Simulation summary

RPBE on rescaled rev-vdW-DF2 geometries run on atomic Cl on the Pt(111) surface, 2.1 Cl atoms/nm², most stable site (remark: the same calculation in rev-vdW-DF2 missed its lab check on pure metals) finished: adsorption energy (Cl taken from gaseous HCl minus ½ H2, negative if exothermic) = -0.05 eV
r²SCAN+rVV10 run on AlMe2Cl adsorbed on bare monoclinic ZrO2(-111), non-dissociative adsorption, θ = 0.75 nm⁻² (remark: not checked against measurements) finished: ΔE_ads relative to ½ [Al(CH3)2Cl]2(g) = -2.12 eV
r²SCAN+rVV10 run on adsorbate-free AlN(11-20), reaction GaCl(g) → GaCl* (adsorption of a growth species), 1.07 nm² supercell (remark: not checked against measurements) finished: adsorption energy (negative if bound) = -2.34 eV
RPBE-D3(0) on r²SCAN+rVV10 geometries run on one Ar atom on pristine 2D SiO2 (freestanding hexagonal bilayer) (remark: r2SCAN+rVV10 missed its lab check on the few such cases measured) finished: physical adsorption energy (negative = energetically favorable) = -0.100 eV, potential energy at the intrapore minimum (free-gas limit taken as zero) = 0.235 eV
r²SCAN+rVV10 on rescaled rev-vdW-DF2 geometries run on N/Al3Sc(111) (Al–Sc-terminated surface), N at its most stable site, 1.1 atoms/nm² (remark: the same calculation in rev-vdW-DF2 missed its lab check on pure metals) finished: energy of adsorption per nitrogen atom from NH3 gas with 3/2 H2 gas given off (negative for an exothermic process) = -0.37 eV
ωB97M-V//r²SCAN+rVV10 run on adsorbed BH3 on the Si0.5Ge0.5(100)-2×1 surface with singly H-terminated dimers (one H per dimer atom), non-dissociative adsorption, θ = 0.82 nm⁻² (remark: not checked against measurements; one random arrangement of the alloy) finished: adsorption energy with respect to 1/2 B2H6(g) = 0.25 eV
rev-vdW-DF2 on r²SCAN+rVV10 geometries run on individual CH4 molecule on an unsupported, one-atom-thick h-BN membrane perforated by removing one six-atom ring, with each of the 6 rim atoms bonded to one hydrogen atom (remark: r2SCAN+rVV10 missed its lab check on the few such cases measured) finished: adsorption energy (in its physisorption well on the way out, negative if bound) = -0.124 eV, adsorption energy (in its physisorption well on the way in, negative if bound) = -0.121 eV
rev-vdW-DF2//r²SCAN+rVV10 run on H-terminated GaN(000-1), reaction GaCl(g) → GaCl* (adsorption of a growth species), H on 3 of every 4 surface atoms, 1.05 nm² slab cell (remark: not checked against measurements) finished: adsorption energy E_ads (negative if bound) = -1.31 eV
rev-vdW-DF2 on r²SCAN+rVV10 geometries run on one H2 molecule on free-standing monolayer 1H-MoS2 with two S vacancies, one in each face and as close as they can be (remark: r2SCAN+rVV10 missed its lab check on the few such cases measured; the molecule can also react with the sheet) finished: physical adsorption energy (negative = energetically favorable) = -0.069 eV
r²SCAN+rVV10 run on clean GaP(001)-2×4 with mixed dimers, reaction InCl(g) → InCl* (adsorption of a growth species), 2.36 nm² supercell (remark: not checked against measurements) finished: adsorption energy (negative if bound) = -1.40 eV
r²SCAN+rVV10 run on AlMe3 adsorbed on bare anatase TiO2(101), non-dissociative adsorption, θ = 0.86 nm⁻² (remark: not checked against measurements) finished: energy of adsorption from one-half of an isolated hexamethyldialuminum molecule = -1.09 eV
rev-vdW-DF2 run on N adatom on Mo(110), N at its most stable site, 1.8 atoms/nm² (remark: this method missed its lab check on pure metals) finished: energy of adsorption per nitrogen atom from NH3 gas with 3/2 H2 gas given off (negative for an exothermic process) = -1.00 eV
rev-vdW-DF2 run on atomic C on the Si-terminated PtSi(011) surface, axes b < a < c, 1.3 C atoms/nm², most stable site (remark: this method missed its lab check on pure metals) finished: ΔE_ads(C) vs. CH4(g) − 2 H2(g) (< 0 exothermic) = 3.36 eV
r²SCAN+rVV10 on rescaled rev-vdW-DF2 geometries run on N/NiSi(111) (Ni–Si-terminated surface), axes b < a < c, 1.3 N atoms/nm², most stable site (remark: the same calculation in rev-vdW-DF2 missed its lab check on pure metals) finished: energy of adsorption per nitrogen atom from NH3 gas with 3/2 H2 gas given off (negative for an exothermic process) = 0.15 eV
r²SCAN+rVV10 run on Me2AlCl on Ge(111) whose top Ge atoms each carry one H, non-dissociative adsorption, θ = 0.80 nm⁻² (remark: not checked against measurements) finished: ΔE_ads relative to ½ [Al(CH3)2Cl]2(g) = 0.22 eV
BEEF-vdW on rescaled rev-vdW-DF2 geometries run on atomic P on the Si-terminated tetragonal MoSi2(112) surface, P at its most stable site, 1.2 atoms/nm² (remark: the same calculation in rev-vdW-DF2 missed its lab check on pure metals) finished: energy of adsorption per phosphorus atom from PH3 gas with 3/2 H2 gas given off (negative for an exothermic process) = -1.00 eV